Task: estimate the HSE06@PBE result for Ba2InTaO6 in P4/mmm.
Answer: calculated smallest direct gap 3.862 eV